{"compound": "N at the Σ11 (113) symmetric tilt boundary about [1-10] in fcc Rh", "system": "1.19 solute atoms per nm²", "method": "RPBE", "remark": "the same calculation in r2SCAN missed its lab check", "ΔE_seg of the lowest-energy segregation site vs. the most stable bulk Rh site (negative = favourable) [eV]": -0.42}